formula, space group, system, method, result
TiTaMo, "C2/m, #12", -, r2SCAN, shear modulus 73 GPa; Young's modulus 195 GPa
As2Te2Se, R-3m, -, r2SCAN+D4, density 5.99 g/cm³; energy above competing phases 5 meV/atom
Tl2BaO2, R-3m, -, r2SCAN+rVV10, shear modulus 15 GPa; Young's modulus 40 GPa
Hg8In, C2/m, (100) surface, r2SCAN+rVV10, work function 4.23 eV
Pt2Te, "Fm-3m, #225", -, r2SCAN+rVV10, "spin polarisation of the current, negative for the minority spin 0.00 %; root-mean-square Fermi velocity 6.03 10⁵ m/s; lowest plasma frequency of any direction 5.51 eV; resistivity times mean free path 9.9 10⁻¹⁶ Ω m²; resistivity times mean free path, along the best axis 9.9 10⁻¹⁶ Ω m²; resistivity times mean free path, along the worst axis 9.9 10⁻¹⁶ Ω m²"
wurtzite-stannite Cu2HgGeS4, -, temperature: 300, Boltzmann equation in r2SCAN, "mean lattice thermal conductivity at 300 K by the Boltzmann equation in r2SCAN 1.66 W/(m K); lattice thermal conductivity in its worst direction at 300 K by the Boltzmann equation in r2SCAN 1.48 W/(m K); ratio of the best direction's lattice thermal conductivity to the worst's at 300 K by the Boltzmann equation in r2SCAN 1.32; mean width of the phonons, as a share of their frequency, at 300 K by the Boltzmann equation in r2SCAN 3.30 %; share of the lattice thermal conductivity that is tunnelling between modes at 300 K by the Boltzmann equation in r2SCAN 8.00 %"
Hf6ON, "R-3, #148", -, r2SCAN, distance of the first peak above the first inflection 3.8 eV
Ni7InAs2(118), "I4/mmm, #139", no spin, r2SCAN+rVV10, surface energy 1.62 J/m2